Computed values

* otherwise bare Si(001)-2×1 with a single-atomic-layer Ge termination, reaction Cl* + H* → HCl(g) (recombinative desorption) at neighbouring atoms of two dimers in one row (Ge-Cl and Ge-H), lateral cell area of 2.36 nm²: r²SCAN+rVV10 change in activation barrier due to zero-point energy -0.06 eV, zero-point correction to ΔE_rxn, to the separated products -0.06 eV